crystal, system, functional, remark, "min. nonbonded d(F···Ni), F in adsorbate, Ni in surface [Å]", "largest C-F bond length change, adsorbed minus free molecule [Å]"
"octafluorocyclobutane adsorbed on bare NiSi(010), in the setting Pnma, whose b is the shortest axis", associative (non-dissociative) adsorption at 0.89 nm⁻², r²SCAN+rVV10, "the thin slab distorts; the surface is metastable, as it has a lower form; at best metastable, as a reacted form is lower in r2SCAN+rVV10", 3.19, 0.010